Within r2SCAN+rVV10, InSnBi<sub>2</sub> (space group #225) is found to have a mean Bader charge (In) of 0.21 e, a mean Bader charge (Sn) of 0.11 e and a mean Bader charge (Bi) of -0.16 e. Within r2SCAN+rVV10, C<sub>11</sub>H<sub>13</sub>ClF<sub>3</sub>N<sub>3</sub>O<sub>4</sub>S<sub>3</sub> (space group #9) is found to have a mean Bader charge (C) of 0.28 e, a mean Bader charge (H) of 0.18 e, a mean Bader charge (O) of -1.39 e, a mean Bader charge (N) of -1.35 e, a mean Bader charge (S) of 2.14 e and a mean Bader charge (Cl) of -0.22 e. BaMg<sub>2</sub>Ga (space group #63) was studied in r²SCAN, where its mean Bader charge (Ba) equals 1.08 e, its mean Bader charge (Mg) equals 0.90 e and its mean Bader charge (Ga) equals -2.89 e. Au<sub>7</sub>Ga (space group #225) was studied in r²SCAN, where its mean Bader charge (Au) equals -0.10 e and its mean Bader charge (Ga) equals 0.69 e. Ta<sub>4</sub>Nb<sub>3</sub>Co<sub>6</sub> (space group #166) was studied in r²SCAN, where its mean Bader charge (Ta) equals 0.71 e, its mean Bader charge (Nb) equals 0.60 e and its mean Bader charge (Co) equals -0.77 e. Ni<sub>3</sub>Ge<sub>2</sub> (space group #166) was studied in r²SCAN, where its mean Bader charge (Ni) equals -0.12 e and its mean Bader charge (Ge) equals 0.19 e. CsCr<sub>3</sub>Se<sub>3</sub> (space group #176) was studied in r²SCAN, where its mean Bader charge (Cs) equals 0.81 e, its mean Bader charge (Cr) equals 0.82 e and its mean Bader charge (Se) equals -1.09 e. Within r²SCAN, Cr<sub>3</sub>FeIr<sub>12</sub> (space group #123) is found to have a mean Bader charge (Cr) of 1.15 e, a mean Bader charge (Fe) of 0.90 e and a mean Bader charge (Ir) of -0.36 e.